Simulation summary

Formula & Case & Method & Remark & Result \\
\hline
gaseous SbEt & name: ethylantimony & ωB97M-V//ωB97X-D3(BJ) & - & change in cation energy upon geometry optimization from the neutral structure -0.04 eV; energy change of the anion on relaxation from the neutral geometry -0.03 eV \\
gaseous ZrMeF3 & name: trifluoro(methyl)zirconium & ωB97M-V//ωB97X-D3(BJ) & - & change in cation energy upon geometry optimization from the neutral structure -0.94 eV \\
gaseous PEt & name: ethylphosphorus & ωB97M-V//ωB97X-D3(BJ) & - & change in cation energy upon geometry optimization from the neutral structure -0.72 eV; energy change of the anion on relaxation from the neutral geometry -0.04 eV \\
gaseous POBr3 & name: tribromooxophosphorus & ωB97M-V//ωB97X-D3(BJ) & - & change in cation energy upon geometry optimization from the neutral structure -0.58 eV; energy change of the anion on relaxation from the neutral geometry -1.24 eV \\
gaseous SnCl2Br2 & name: dibromodichlorotin & ωB97M-V//ωB97X-D3(BJ) & - & change in cation energy upon geometry optimization from the neutral structure -0.79 eV; energy change of the anion on relaxation from the neutral geometry -1.11 eV \\
gaseous SiMe(NCO) & name: (isocyanato)(methyl)silicon & ωB97M-V//ωB97X-D3(BJ) & - & change in cation energy upon geometry optimization from the neutral structure -0.42 eV; energy change of the anion on relaxation from the neutral geometry -0.18 eV \\
gaseous TeCl3 & name: tellurium trichloride & ωB97M-V//ωB97X-D3(BJ) & - & change in cation energy upon geometry optimization from the neutral structure -1.62 eV; energy change of the anion on relaxation from the neutral geometry -0.74 eV \\
gaseous Ti(vinyl)4 & name: tetravinyltitanium & ωB97M-V//ωB97X-D3(BJ) & - & energy change on relaxation and rearrangement of the cation after vertical ionization -4.50 eV; energy change of the anion on relaxation from the neutral geometry -0.56 eV \\
gaseous GeCl(NH2)3 & name: triaminochlorogermane & ωB97M-V//ωB97X-D3(BJ) & - & change in cation energy upon geometry optimization from the neutral structure -0.99 eV \\
gaseous AlMe3(NHMe2) & name: (dimethylamine)trimethylaluminium & ωB97M-V//ωB97X-D3(BJ) & - & change in cation energy upon geometry optimization from the neutral structure -0.98 eV \\
gaseous NHF2 & name: difluoroamine & ωB97M-V//ωB97X-D3(BJ) & - & change in cation energy upon geometry optimization from the neutral structure -1.09 eV \\
gaseous Hf(NH2)4 & name: tetraamidohafnium & ωB97M-V//ωB97X-D3(BJ) & - & change in cation energy upon geometry optimization from the neutral structure -0.78 eV \\
gaseous ZrCp(NH2)2 & name: diamido(cyclopentadienyl)zirconium & ωB97M-V//ωB97X-D3(BJ) & - & change in cation energy upon geometry optimization from the neutral structure -0.12 eV \\
gaseous SiMe2I2 & name: diiododimethylsilane & ωB97M-V//ωB97X-D3(BJ) & - & energy change on relaxation and rearrangement of the cation after vertical ionization -0.55 eV \\
gaseous HfF4(AsH3) & name: (arsine)tetrafluorohafnium & ωB97M-V//ωB97X-D3(BJ) & - & cation relaxation energy, E(relaxed) − E(at neutral geometry), for a cation in loosely bound fragments -1.82 eV \\
gaseous Zr(NEtMe)2 & name: bis(ethylmethylamido)zirconium & ωB97M-V//ωB97X-D3(BJ) & a ground state's spin is unsure; spin-contaminated & energy change on relaxation and rearrangement of the cation after vertical ionization -0.51 eV; energy change of the anion on relaxation from the neutral geometry -0.10 eV \\
gaseous MoCl4 & name: molybdenum tetrachloride & ωB97M-V//ωB97X-D3(BJ) & - & change in cation energy upon geometry optimization from the neutral structure -0.19 eV; energy change of the anion on relaxation from the neutral geometry -0.86 eV \\
gaseous TiMeF2 & name: difluoro(methyl)titanium & ωB97M-V//ωB97X-D3(BJ) & - & change in cation energy upon geometry optimization from the neutral structure -0.46 eV \\
gaseous Sn(vinyl) & name: vinyltin & ωB97M-V//ωB97X-D3(BJ) & - & change in cation energy upon geometry optimization from the neutral structure -0.07 eV; energy change of the anion on relaxation from the neutral geometry -0.05 eV \\
gaseous GeCl2(CO) & name: carbonyldichlorogermanium & ωB97M-V//ωB97X-D3(BJ) & - & change in cation energy upon geometry optimization from the neutral structure -0.57 eV; energy change of the anion on relaxation from the neutral geometry -0.77 eV \\
gaseous Lu(OH) & name: hydroxolutetium & ωB97M-V//ωB97X-D3(BJ) & - & change in cation energy upon geometry optimization from the neutral structure -0.05 eV \\
gaseous Si(NMe2)2 & name: bis(dimethylamido)silicon & ωB97M-V//ωB97X-D3(BJ) & - & change in cation energy upon geometry optimization from the neutral structure -0.25 eV \\
gaseous Ni(PF3)3 & name: tris(trifluorophosphine)nickel & ωB97M-V//ωB97X-D3(BJ) & - & change in cation energy upon geometry optimization from the neutral structure -0.91 eV; energy change of the anion on relaxation from the neutral geometry -0.43 eV \\
gaseous Zn(MeCp) & name: (methylcyclopentadienyl)zinc & ωB97M-V//ωB97X-D3(BJ) & - & change in cation energy upon geometry optimization from the neutral structure -0.37 eV; anion energy change on relaxation from the neutral geometry (with rearrangement) -0.55 eV \\
gaseous TeF & name: tellurium monofluoride & ωB97M-V//ωB97X-D3(BJ) & - & change in cation energy upon geometry optimization from the neutral structure -0.06 eV; energy change of the anion on relaxation from the neutral geometry -0.10 eV \\
gaseous CH2FBr & name: bromofluoromethane & ωB97M-V//ωB97X-D3(BJ) & - & change in cation energy upon geometry optimization from the neutral structure -0.09 eV \\
gaseous FeO & name: iron monoxide & ωB97M-V//ωB97X-D3(BJ) & - & change in cation energy upon geometry optimization from the neutral structure 0.00 eV \\
gaseous SiCl2(OMe2) & name: dichloro(dimethyl ether)silicon & ωB97M-V//ωB97X-D3(BJ) & - & change in cation energy upon geometry optimization from the neutral structure -0.87 eV \\
gaseous Ni(CO)3(N2) & name: tricarbonyl(dinitrogen)nickel & ωB97M-V//ωB97X-D3(BJ) & - & change in cation energy upon geometry optimization from the neutral structure -0.61 eV \\
gaseous Rh(OH) & name: hydroxorhodium & ωB97M-V//ωB97X-D3(BJ) & a ground state's spin is unsure & change in cation energy upon geometry optimization from the neutral structure -0.03 eV \\
gaseous VO(NH2)2 & name: diamidooxovanadium & ωB97M-V//ωB97X-D3(BJ) & - & change in cation energy upon geometry optimization from the neutral structure -0.36 eV; energy change of the anion on relaxation from the neutral geometry -0.38 eV \\
gaseous ReH3 & name: rhenium trihydride & ωB97M-V//ωB97X-D3(BJ) & a ground state's spin is unsure & change in cation energy upon geometry optimization from the neutral structure -1.36 eV \\